According to r2SCAN, the (100) face of Ti<sub>3</sub>Au<sub>4</sub>Al [#139] (11.0 Å film) has a total magnetic moment per atom of 0.3 μ_B/atom.